Computed values

AuAlSiSe4 in I-4
functional: PBEsol
ε(0): 11.8

Ba₂CdSe₂F₂ in P4̄m2, no. 115
functional: PBEsol
ε(0): 12.2

Sc2GaAlN4 in Cm
functional: PBEsol
ε(0): 52.1

Mg₂Pd₂TeSeO₁₂ in C2, no. 5
functional: PBEsol
ε(0): 11.4